Simulation summary

Formula; System; Functional; Remark; E_rem, lowest value among the sites found, any ligands sourced from the surface [eV]
Mo(110)-(2×1)-O (0.5 ML, threefold hollow sites) after adsorption of 7.2 F atoms/nm²; removal of one surface atom as MoOF4(g), 1.12 nm² cell; rev-vdW-DF2//r2SCAN+rVV10; "not checked against measurements; a rebuilt layer, which a real surface needn't reach; an upper bound"; 5.13